DFT results

VPt4Cu4La16Ba7O40 (space group C2, monoclinic) | r2SCAN+U | mean atomic volume: 16 Å³ per atom
In2Ba3O6 (space group I4/mmm, tetragonal) | the study of doping limits (r2SCAN, against HSE06's band edges) | n-type doping limit below the CBM: -0.29 eV | Fermi-level limit for hole doping, measured upward from the top of the valence band: 0.50 eV | minimum of the electron and hole doping limits: -0.29 eV
Bi2Sc4O (space group I4/mmm, tetragonal) | DFT (r2SCAN) | magnetic moment per atom: 0.0 Bohr magnetons per atom
hexagonal Tb(OH)3 (space group P63/m) | hybrid DFT (HSE06) (remark: 4f levels left out) | calculated bandgap: 5.5 eV
Fe4Zr5As4 (space group R3m, rhombohedral) | DFT (r2SCAN) | formation energy: -0.5 eV/atom
(112) IrNiZr surface (space group Imma, orthorhombic), spin-paired calculation | DFT (r2SCAN) | work function φ: 4.3 eV
Ti2Ba5N6 (space group P-1, triclinic) | DFT (r2SCAN) | mean atomic volume: 20 Å³ per atom
Ni4Co3Zr2 (space group Fmmm, orthorhombic) | DFT (r2SCAN) | mean atomic volume: 13 Å³ per atom
hexagonal Ge2Sb2Te5 (space group P-3m1), (0001) surface | r2SCAN+D4 | surface formation energy: 0.1 J m-2
Lu3ScS6 (space group R3) | DFT (r2SCAN) | ρ: 5.49 g/cc | ΔE vs. competing phases: 25 meV/atom | atomization energy per atom: 5.74 eV/atom
MgIn2O4 (space group P4122), against: water | G0W0 from r2SCAN | calculated electronic energy gap Eg in the G0W0 approximation: 3.64 eV
VZn35O36 (space group P3m1, trigonal) | DFT (r2SCAN) (remark: the magnetic order is undecided) | max. atomic moment: 1.47 μ_B | saturation magnetization: 0.03 T | abs(P(EF)): 2 % | FM stabilisation energy against the most favourable competing order: 4 meV per magnetic atom
Ga2Co (space group P4/mmm, tetragonal) | DFT (r2SCAN) | ρ: 7.52 g/cc | ΔE vs. competing phases: -16 meV/atom | atomization energy per atom: 3.67 eV/atom | density of states at the Fermi level: 0.52 per eV per atom
rock-salt TiC (space group Fm-3m), (100) surface | DFT (r2SCAN) | adsorption energy of intact H2 (r²SCAN): -0.10 eV
Mg(ClO4)2·2H2O (space group C2/m, monoclinic) | r2SCAN+rVV10 | formation energy: -0.8 eV/atom; vs experimental value: formation enthalpy = -1216.3 kJ/mol for Mg(ClO4)2(H2O)2, or -0.74154 eV/atom
(321) Zr2Ge surface (space group I4/mcm, tetragonal) | DFT (r2SCAN) | surface formation energy: 2.1 J m-2
(110) ordered Mg0.5Hg0.5S surface (space group I-42d, tetragonal) | r2SCAN+rVV10 | valence band maximum below the vacuum level: 6.4 eV
Al2In2Ba (space group I4/mmm, tetragonal) | r2SCAN+rVV10 | mean atomic volume: 26 Å³ per atom
Zn2MgTe3 (space group Cc, monoclinic), interstitial Au atom | r2SCAN+rVV10, against HSE06's band edges | EC − ED: 0.97 eV | acceptor charge transition level referenced to the VBM: 1.66 eV | deepest defect level measured from the nearest band edge: 0.97 eV
Zn26MgO27 (space group F-43m, cubic) | hybrid DFT (HSE06) | formation energy: -1.6 eV/atom
Sc3GeTe2 (space group Fddd) | DFT (r2SCAN) | magnetic moment per atom: 0.0 Bohr magnetons per atom
Ni7Bi16SrO48 (space group C2/m, monoclinic) | r2SCAN+U | bulk modulus: 144 GPa
Zn7Mg8GeSi16As32 (space group I-4, tetragonal) | HSEsol | formation energy: -0.3 eV/atom
Ho2Te3 (space group Fddd, orthorhombic) | hybrid DFT (HSE06) (remark: 4f levels left out) | calculated bandgap: 1.1 eV